CsGaBr4 (cesium tetrabromogallate) in #62, neutral missing bromine atom (v_Br) (site 1 of 3), 24-atom supercell, referenced to the pure elements | optB88-vdW (remark: doubtful: it includes the strain energy of another functional's geometry) | E_f 2.83 eV
TaIr2 in I41/amd, (101) surface, 7.7 Å film | HSE03 | electron work function 4.54 eV
Nb2W3Mo4 in P-3m1, (11-20) surface, 6.7 Å film | HSEsol | electron work function 4.85 eV
SnInY4C2 in #187 | r2SCAN | density of states within about 0.2 eV of the Fermi energy 0.381 states/eV per atom
tetragonal LaVO4 in I41/amd, Cu substituting for V, 1 in 6 | r2SCAN | substitutional energy 11.61 eV
In2S2Se(001) in #15, slab thickness = 11.9 Å | TM (remark: doubtful: it includes the strain energy of another functional's geometry) | surface energy 0.17 J/m2
BiSb3S3Te3 in #6, sheet, layer number N = 1 | r2SCAN+D3(BJ) (remark: doubtful) | electron affinity 4.37 eV
MoV5Si2 in #115, iron-on-vanadium substitution (Fe_V) (site 1 of 2), 1 of 20 replaced | r2SCAN+rVV10 | substitutional energy 0.39 eV
Mg2HfZrN4 in P2/m, Bi substituting for Zr, 1 in 4 | r2SCAN+SOC | substitutional energy 8.40 eV
RhPdCaGeP in #5 | PBEsol | volume per atom 16.9 Å³/atom
BaCrO4 (barium chromate) in #141 | SCAN+rVV10 (remark: doubtful: it includes the strain energy of another functional's geometry) | E_f -2.52 eV per atom [experimental value: BaCrO4 (Pnma): formation enthalpy = -1446 kJ/mol (298 K)]
SnTiPbBaO6 in #47 | WC | calculated band gap E_g 2.52 eV
Ga2AsBi(110) in #122, slab thickness = 10.6 Å | HSE12s+SOC | calculated smallest direct gap 0.778 eV
Cr3Rh4 in C2/m | r2SCAN | bulk modulus K 266 GPa
Ni2PdSi2 in #127 | PET-OMat-S (machine-learned potential) | C44 59.92 GPa | Poisson's ratio ν_H in the Hill approximation 0.338 | aggregate compressional wave velocity V_P 6.007 km s⁻¹ | polycrystalline shear wave velocity 2.975 km s⁻¹ | Θ_D (elastic) 432.3 K
Ga2SeSTe in #9 | PET-MAD-S 1.6 (machine-learned potential) | polycrystalline shear wave velocity 2.118 km s⁻¹ | Θ_D (elastic) 231.3 K
Cu3LaS3 in #148 | r2SCAN0 | calculated largest energy gap near the Fermi level 3.045 eV | calculated energy gap between occupied and unoccupied states 3.045 eV
ordered ZrS0.5Se1.5 in #2 | rev-vdW-DF2 | a 6.658 Å | lattice parameter b 7.480 Å | length of lattice vector c 7.481 Å | density 4.928 g/cm³ | nearest-neighbor distance averaged over all atoms 2.621 Å | mean bond length at the Zr site for 6-fold coordination 2.664 Å
NiCo5Rh in #8 | r2SCAN | density of states within about 0.4 eV of the Fermi energy 0.910 states/eV per atom | degree of spin polarisation around E_F -67.26 % | largest atomic spin magnetic moment 1.981 Bohr magnetons
Ni8Fe3Mn in #22, platinum-on-iron substitution (Pt_Fe) (next to 12 Ni), 1 of 9 replaced | r2SCAN | substitutional energy 0.01 eV
V3TiC2P2(11-20) in #156, slab thickness = 6.1 Å | r2SCAN | nearest-neighbor distance averaged over all atoms 2.076 Å | height difference between the highest and lowest nuclei in the film 5.380 Å | smallest interatomic separation 1.956 Å
Cu3Mn3Se8 in #166, cobalt-on-copper substitution (Co_Cu) (4-fold site), 1 of 6 replaced | PBEsol (remark: doubtful) | density of states within about 0.4 eV of the Fermi energy 0.602 states/eV per atom | degree of spin polarisation around E_F -1.44 % | M_tot per cell 13.98 Bohr magnetons | largest atomic spin magnetic moment 2.675 Bohr magnetons
ordered PdIn0.75Al0.25 in #123, neutral antisite palladium on the indium sublattice (Pd_In) (next to 1 Al, 5 In and 8 Pd), 32-atom supercell, referenced to the pure elements | PBEsol (remark: doubtful) | E_f 0.27 eV
Pd3InSn2 in Cmcm, (110) surface, 12.2 Å film | PET-OMAD-S (machine-learned potential) | surface energy 1.05 J/m2
Nb6Ru7 in R-3m | PBEsol | C33 412.2 GPa | C44 72.24 GPa | Poisson's ratio ν_H in the Hill approximation 0.346 | aggregate compressional wave velocity V_P 6.055 km s⁻¹ | polycrystalline shear wave velocity 2.940 km s⁻¹ | Θ_D (elastic) 393.9 K
WPt2 in Immm | mBEEF | density of states within about 0.4 eV of the Fermi energy 0.503 states/eV per atom
GaYIn in #189 | LDA | density of states within about 0.4 eV of the Fermi energy 0.568 states/eV per atom
V2Sn in I4/mmm, (100) surface, 6.5 Å film | r2SCAN | nearest-neighbor distance averaged over all atoms 2.504 Å | height difference between the highest and lowest nuclei in the film 5.258 Å | smallest interatomic separation 2.401 Å
ordered Pd3Al0.5In0.5 in #225 | r2SCAN | Poisson's ratio ν_H in the Hill approximation 0.376 | aggregate compressional wave velocity V_P 4.684 km s⁻¹ | polycrystalline shear wave velocity 2.090 km s⁻¹ | Θ_D (elastic) 282.9 K
NiCu2O4 in Fddd, Co substituting for Ni, 1 in 4 | r2SCAN | a 7.762 Å | lattice parameter b 7.769 Å | length of lattice vector c 9.856 Å | doped-site bond distance d_avg, averaged over the 4 nearest neighbours 1.832 Å | volumetric strain based on volume per atom 0.322 %
NaAgTa2N4 in I-4 | PBEsol | bulk modulus K 98 GPa
Zr2N in #164, neutral carbon interstitial (C_i), supercell of 27 atoms, under nitrogen-rich conditions | r2SCAN | E_f -2.16 eV